Simulation summary

At the PBE0-D3(BJ)//ωB97X-D3(BJ) level, the protonolysis reaction TaBr5(g) + PH3(g) → Ta(PH2)Br4(g) + HBr(g) (remark: the same calculation in ωB97M-V missed its lab check on transition metals' reaction enthalpies) shows a reaction enthalpy at 298 K of 72.8 kJ/mol.

At the PBE0-D3(BJ)//ωB97X-D3(BJ) level, the gas-phase protolysis Cu(P(CH3)3)(acac) + HCl → Cu(P(CH3)3)Cl + Hacac (Hacac: acetylacetone (enol), acac: acetylacetonate) (remark: the same calculation in ωB97M-V missed its lab check on transition metals' reaction enthalpies) shows a reaction enthalpy at 298 K of -54.1 kJ/mol.